Calculations on SrMgAu (space group Pnma) with MS1 yield a density of states within about 0.4 eV of the Fermi energy of 0.525 states/eV per atom. With GGA-PBEsol, we obtain for the Li5CuO4(100) surface (space group C2/m) (6.7 Å thin film) an electron affinity χ of 4.71 eV. With GGA-PBEsol, we obtain for the K2HgTe2(110) surface (space group C2/m) (14.6 Å thin film) a calculated Eg (direct) of 1.627 eV. Calculations on ordered Hf0.5Ti2.5Rh4In (space group P2/m) with HSE06 (remark: doubtful: it includes the strain energy of another functional's geometry) yield a ΔEf of -0.94 eV per atom. With PET-OMat-S (machine-learned potential), we obtain for WPd2 (space group Immm) a frequency of the lowest Γ-point optical mode (negative values denote imaginary frequencies) of 107.6 cm⁻¹. Calculations on the MoSn2O6(001) surface (space group P4_2/mnm) (9.7 Å thin film) with HSE06 yield a net spin moment of 0.00 μB/atom. Calculations on the point defect Ge_Bi in rhombohedral bismuth telluride (on 1 of 14 sublattice sites) with r²SCAN+D3(BJ) yield a calculated widest gap in the density of states around EF of 0.671 eV and a calculated energy gap between occupied and unoccupied states of 0.000 eV. When undoped Bi2Te3 (R-3m) is measured, the band gap is 0.15 eV (0 K). Calculations on HfTi2GeO8 (space group Pm) with LDA yield a calculated widest gap in the density of states around EF of 2.819 eV and a calculated energy gap between occupied and unoccupied states of 2.819 eV. Calculations on the silver gallium telluride(11-20) surface (space group R3m) (6.7 Å thin film) with HISS+SOC (remark: doubtful: it includes the strain energy of another functional's geometry) yield an E_surf of 0.17 J m-2. With GGA-PBEsol, we obtain for the point defect Se_Te (4-fold site) in AuInTe2 (space group P2_1) (on 1 of 16 sublattice sites) a unit cell dimension a of 6.673 Å, a unit cell dimension b of 4.411 Å, a lattice constant c of 7.703 Å, an average nearest-neighbor distance at the 4-coordinate dopant site of 2.787 Å and a per-atom volume change ΔV/V0 of -0.637 %. With HISS, we obtain for the Sc2Pd2Ga(100) surface (space group Immm) (8.5 Å thin film) a calculated electronic band gap of 0.00 eV. With HSE06, we obtain for the point defect Zn_Ga (site 2 of 2) in ordered Ga0.75Al0.25As0.5Sb0.5 (space group C2) (on 1 of 12 sublattice sites) (remark: doubtful: it includes the strain energy of another functional's geometry) a substitution energy of 0.85 eV.